1. a free-standing (001) film of 4 cation layers cut from monoclinic (P21/c) Hf0.5Zr0.5O2, Hf and Zr in alternate planes, with 2 H2O taken up on each face per 27 Å² cell: one-shot HSE06 on r2SCAN+rVV10 orbitals and geometries (remark: not checked against measurements; sensitive to the arrangement of H) change in ionisation energy from the bare film (from the bulk band edge, mean of both faces) -1.38 eV
2. α-cristobalite SiO2(101) with 4.9 single silanols per nm², ordered monolayer of the silanetriol C8H20O3Si (O-H* + R-Si(OH)3 → O-Si(OH)2R* + H2O, R = octyl), 4.9 molecules per nm², 2 per cell: r2SCAN+rVV10 on rev-vdW-DF2 geometries (remark: this kind of calculation missed its lab check; such changes were mostly too negative; the silanes aren't cross-linked) change in work function on coating (the step in the vacuum level, with no band bending) -0.17 eV
3. gaseous InMe2(nPr), name: dimethyl(propyl)indium: ωB97M-V without VV10//ωB97X-D3(BJ) dipole moment 0.29 D
4. TiN(111) slab capped by a complete O plane in place of the next N plane, with one O–H bond per three capping O atoms, surface Ti atom (bonded to 3 O and 3 N; 1.1 Å below the surface's top heavy atom; one of 12 alike): r2SCAN ΔSCF on r2SCAN+rVV10 geometries (remark: its lab check passed, but had no case like this; an idealized termination; its calibration, in a metal, may not carry over) core-level Ti 2p3/2 binding energy (from the Fermi level, calibrated to one measured line) 455.04 eV
5. Si22C22O33H66 supercell representing low-k OSG (SiCOH) with one terminal methyl per Si, reaction Si-CH3 + HCl → Si-Cl + CH4 of one molecule with one Si-CH3 bond, attack at the Si of one SiO3C1 unit, 1.84 Å bond picked for low saddle-point energy, leaving C attached to 3 H and 1 Si at 111°, 111° and 112° to this bond: r2SCAN+rVV10 (remark: this method missed its lab check on reaction energies; the glass is a bond-switching model) reaction energy (from the free gas and the empty glass, with the by-product removed to the gas, negative if favourable) -1.04 eV
6. C6Li (P6/mmm), (0001)-oriented single crystal, current in the (0001) plane at 90° to [11-20], completely diffuse boundary scattering at the surfaces: r2SCAN + a Boltzmann size-effect model (remark: not checked against measurements; its bulk resistivity comes from a calculation that missed its lab check) square-wire resistivity at 295 K (5 nm wide) 15.6 μΩ cm, square-wire resistivity at 295 K (10 nm wide) 9.09 μΩ cm, square-wire resistivity at 295 K (20 nm wide) 5.74 μΩ cm
7. amorphous phase of In-Ga-Zn-O with 1:2:1 cation stoichiometry, O atom (neighbours Ga at 1.87 Å (which has 5 O), Zn at 1.97 Å (3 O), Zn at 2.04 Å (4 O), In at 2.40 Å (6 O); 2.4 Å from the defect) at an O vacancy (charge 0; the missing O was bonded to 1 Ga and 3 Zn; nearest metals Zn at 1.5 Å, Zn at 1.6 Å, Zn at 1.6 Å, Ga at 2.7 Å and In at 3.5 Å), broadened by 1 eV, energy scale aligned to the experimental peak of ZnO: r2SCAN with a full core hole (remark: such values missed their lab check; a learned potential made the glass) onset of the O K-edge absorption (where the cross-section reaches 0.25 Mb) 532.36 eV, centroid of the O K-edge absorption (over 528 to 548 eV) 538.75 eV, peak energy of the O K-edge absorption (1st of 3 peaks) 534.7 eV, peak energy of the O K-edge absorption (2nd of 3 peaks) 539.0 eV, peak energy of the O K-edge absorption (3rd of 3 peaks) 542.7 eV
8. Sc-substituted polar orthorhombic Hf0.5Zr0.5O2 with Sc on 6.25% of cation sites and 1.56% of the O sites vacant to compensate it, (001) film, -3% biaxial strain, Hf15Zr15Sc2O63 SQS cell, single domain, axis 1 = long axis, axis 3 ∥ P (fluorite reference): GGA-PBEsol (remark: not checked against measurements; functionals disagree widely) piezoelectric constant d33,f of a clamped film (along its normal) -0.68 pm/V
9. H-H bond scission in adsorbed H2 to give 2 H* on Ru(0001) precovered by 7.9 H nm⁻², A = 1.02 nm²: RPBE//rev-vdW-DF2 (remark: not checked against measurements) reaction energy (each species adsorbed separately) -0.62 eV
10. a regular Si-O bond near the interface of SiO2 on the polar faces of GaN, 1.3 Å into the amorphous SiO2 from interface 1, the Ga face, (0001), of GaN against SiO2, total charge 0, reaction: Si-O + H2O → Si-OH + H-O: HISS (remark: one path at one site in one model; an end point may not be fully relaxed; the path dips below its end; the products have a lower arrangement; not checked against measurements) reaction energy (final less initial state) 0.25 eV
11. sinoite (N2OSi2), Fe substituting for Si, charge -2, spin 2, about C1 symmetry, nucleus: N with 2 Si at 1.64 Å and 1 Fe at 1.98 Å, 1.98 Å from the atom with the most spin: HSE06 principal ¹⁴N hyperfine value (smallest in size) 1.20 MHz, principal ¹⁴N hyperfine value (middle in size) 2.25 MHz, principal ¹⁴N hyperfine value (largest in size) 3.45 MHz, core-polarization part of the isotropic ¹⁴N hyperfine coupling -0.44 MHz
12. an O vacancy with 2 Al in place of Zr and Hf beside it near the interface of orthorhombic Hf0.5Zr0.5O2(100) on amorphous SiO2, 0.7 Å into the orthorhombic Hf0.5Zr0.5O2 from interface 1: HSE06 (remark: one site in one model) net spin moment (charge state 0) 0.00 μB
13. non-crystalline InGaZnO4, H atom (of a hydroxyl; nearest O at 0.976 and 1.93 Å; its O has Zn at 2.00 Å (which has 4 O), In at 2.17 Å (3 O)) at interstitial H (charge -1; as a hydroxyl; nearest metals In at 2.6 Å, Zn at 2.6 Å, Ga at 2.7 Å, Ga at 2.8 Å and In at 3.0 Å): HSE06 on r2SCAN geometries (remark: such values missed their lab check, which had only other elements; a learned potential made the glass; metals trap two of the electrons, and in HSE06 such forms are almost never as stable as charge +1; includes a lasting rearrangement of the glass) quadrupole coupling C_Q of ²H 0.261 MHz, field-gradient asymmetry η 0.08
14. NNb (Fm-3m), under (001)[110] shear, all other stress components relaxed: r²SCAN (remark: in r2SCAN the structure is unstable, or nearly so, even before it's strained) strain energy (at 1.4% shear strain) 0.4 meV/atom, strain energy (at 3.5% shear strain) 2.8 meV/atom, strain energy (at 7% shear strain) 12.2 meV/atom, strain energy (at 10.5% shear strain) 28.4 meV/atom, strain energy (at 14% shear strain) 49.7 meV/atom, strain energy (at 15.8% shear strain) 61.2 meV/atom
15. (-111) facet of monoclinic HfO2 hydroxylated to 2.3 terminal and 2.3 bridging OH sites per nm², band of the Si-O stretch of O bonded to Hf and Si (mixed with the skeletal bend at Si bonded to three C and O; bend of OH bonded to two Hf; one mode per cell) at the reacting site after the step O-H* + SiMe3Cl → O-SiMe3* + HCl, simulation cell of 1.3 nm²: rev-vdW-DF2 (remark: the product may have lower forms) mean length of the stretching bonds 1.654 Å
16. AsCu2 (P4/nmm): GGA-PBEsol (remark: not checked against measurements) squared Drude plasma energy (along a) 45.6 eV², squared Drude plasma energy (along c) 31.4 eV²